{"compound": "Al₂Ga₂Rh₃(0001) surface", "space_group": "No. 166", "system": "film 20.2 angstroms in thickness", "method": "HISS+SOC", "vacuum work function [eV]": 4.79}
{"compound": "AlGa₂InPN₃", "space_group": "No. 8", "method": "r²SCAN", "crystallographic density Dx [g/cm3]": 5.181, "mean nearest-neighbour distance [angstrom]": 2.021, "a-axis length [angstrom]": 6.844, "cell parameter along the b axis [angstrom]": 6.863, "c lattice constant [angstrom]": 4.835, "conventional-cell β [degrees]": 91.27}
{"compound": "Zn₉Ti₂La", "space_group": "No. 12", "system": "neutral Ti-site vacancy (V_Ti), supercell size: 36 atoms, reference: pure elements", "method": "MACE-MPA-0 (machine-learned potential)", "ΔEf [eV]": 1.83}
{"compound": "CaAu4Al8Si", "space_group": "P4mm", "system": "Ag substituting for Au (site 4 of 4), 1 in 8", "method": "GGA-PBEsol", "substitution energy E_sub [eV]": 1.06}
{"compound": "SnGeBi₂Se₅(010) surface", "space_group": "No. 8", "system": "film 8.7 angstroms in thickness", "method": "r²SCAN", "valence band maximum below the vacuum level [eV]": 4.81}
{"compound": "MgScZr", "system": "(100) film, about 8 Å thick, with Li for the outermost Mg", "method": "GGA-PBEsol", "density of states N(E) averaged over approximately EF ± 0.2 eV [states/eV per atom]": 1.033}
{"compound": "Ir₃CoLa₂", "space_group": "No. 166", "method": "GGA-PBEsol", "bulk modulus K [GPa]": 179}
{"compound": "ZrCo2Zn", "space_group": "P4/mmm", "system": "neutral Co vacancy, 32-atom cell, from the pure elements", "method": "LDA", "remark": "doubtful: it includes the strain energy of another functional's geometry", "ΔEf [eV]": 1.59}
{"compound": "In₂SbBi(110) surface", "space_group": "No. 122", "system": "film 4.7 angstroms in thickness", "method": "GW (G0W0@r²SCAN)", "computed min. direct gap [eV]": 2.330}
{"compound": "CrTi₂(101) surface", "space_group": "No. 139", "system": "film 8.7 angstroms in thickness", "method": "r²SCAN+rVV10", "vacuum work function [eV]": 3.59}
{"compound": "Ir₂S₃(010) surface", "space_group": "No. 60", "system": "film 9.0 angstroms in thickness", "method": "mBEEF", "CBM depth below vacuum [eV]": 5.50}
{"compound": "BaRh2F12", "space_group": "P-1", "system": "sheet, 2 layers", "method": "HISS", "largest atomic spin magnetic moment [μB]": 1.221}
{"compound": "AlNiGd(101̄0) surface", "space_group": "No. 189", "system": "film 5.9 angstroms in thickness", "method": "HISS", "magnetic moment [μB per atom]": 2.45}
{"compound": "PdCo₅(101̄0) surface", "space_group": "No. 164", "system": "film 4.4 angstroms in thickness", "method": "HISS", "computed electronic band gap [eV]": 0.00}
{"compound": "Ni₁₀ScLa", "space_group": "No. 47", "system": "neutral Ni-site vacancy (V_Ni) (site 1 of 5), supercell size: 24 atoms, reference: pure elements", "method": "PET-OMat-S (machine-learned potential)", "ΔEf [eV]": 1.59}
{"compound": "ZrTi3Pt4Si4", "space_group": "Pm", "system": "Ta substituting for Ti (site 1 of 3), 1 in 6", "method": "r²SCAN", "density of states N(E) averaged over approximately EF ± 0.4 eV [states/eV per atom]": 0.421}